First-principles data

With DFT (r2SCAN), we obtain for orthorhombic Rb2PdF3Cl [Amm2] (in the unit cell of K2PdF3Cl) a B0 of 40 GPa.